First-principles data

crystal & symmetry & case & functional & volume per atom [Å³ per atom] \\
\hline
monoclinic PoCl & No. 12 & - & HSE06+D3(BJ) & 29.1 \\
MgCd3S2Se2 & R3m & - & r²SCAN & 26.4 \\
Ba4Zn2BiAsSb2 & Pm & - & r²SCAN & 35.1 \\
tetragonal iron copper sulfide (FeCu$_{4}$S$_{4}$) & No. 121 & +3% uniaxial strain along [001] & MACE-MPA-0 (machine-learned potential) & 16.9 \\